| compound | system | theory | remark | surface work function prior to functionalisation [eV] |
|---|---|---|---|---|
| (111) face of bare copper | ordered monolayer of the alkyne C20H38 (R-C≡CH → RCC* + ½ H2, R = octadecyl), 4.55 molecules per nm², 1 per cell | optB88-vdW on rev-vdW-DF2 geometries | not checked against measurements; noisy by about 0.05 eV | 5.08 |